First-principles data

Q: What does scattering in proportion to the density of states in r2SCAN with spin-orbit coupling give for W2Cu3K3S7 (P2_1, monoclinic) (temperature: 300, doping: 20)?
A: The S (n-type, 10²⁰ cm⁻³, 300 K, τ ∝ 1/DOS) is -66 μV/K and the thermopower at p = 10²⁰ cm⁻³ and T = 300 K with a scattering rate proportional to the density of states is -83 μV/K.

Task: estimate the scattering in proportion to the density of states in r2SCAN with spin-orbit coupling result for Al4Ru4Fe4Nb3Ta (P-43m, cubic) (temperature: 300, doping: 20).
Answer: S (n-type, 10²⁰ cm⁻³, 300 K, τ ∝ 1/DOS) -22 μV/K and thermopower at p = 10²⁰ cm⁻³ and T = 300 K with a scattering rate proportional to the density of states 83 μV/K

Q: What does scattering in proportion to the density of states in r2SCAN with spin-orbit coupling give for Zr2N2Po (P2_1/m, monoclinic) (temperature: 300, doping: 20)?
A: The S (n-type, 10²⁰ cm⁻³, 300 K, τ ∝ 1/DOS) is -145 μV/K and the thermopower at p = 10²⁰ cm⁻³ and T = 300 K with a scattering rate proportional to the density of states is 27 μV/K.

Q: What does scattering in proportion to the density of states in r2SCAN with spin-orbit coupling give for AlNi2Hf2Sb (I-42d, tetragonal) (temperature: 300, doping: 20)?
A: The S (n-type, 10²⁰ cm⁻³, 300 K, τ ∝ 1/DOS) is -102 μV/K and the thermopower at p = 10²⁰ cm⁻³ and T = 300 K with a scattering rate proportional to the density of states is 186 μV/K.

Task: estimate the scattering in proportion to the density of states in r2SCAN result for Sn2CaTe3 (P-3m1, trigonal) (temperature: 300, doping: 20).
Answer: S (n-type, 10²⁰ cm⁻³, 300 K, τ ∝ 1/DOS) -14 μV/K and thermopower at p = 10²⁰ cm⁻³ and T = 300 K with a scattering rate proportional to the density of states -1 μV/K

Task: estimate the scattering in proportion to the density of states in r2SCAN with spin-orbit coupling result for BiBa3O5 (C2, monoclinic) (temperature: 300, doping: 20).
Answer: S (n-type, 10²⁰ cm⁻³, 300 K, τ ∝ 1/DOS) -44 μV/K and thermopower at p = 10²⁰ cm⁻³ and T = 300 K with a scattering rate proportional to the density of states 136 μV/K

Task: estimate the scattering in proportion to the density of states in r2SCAN with spin-orbit coupling result for CaIn2Se4 (R-3m) (temperature: 300, doping: 20).
Answer: S (n-type, 10²⁰ cm⁻³, 300 K, τ ∝ 1/DOS) -1 μV/K and thermopower at p = 10²⁰ cm⁻³ and T = 300 K with a scattering rate proportional to the density of states 76 μV/K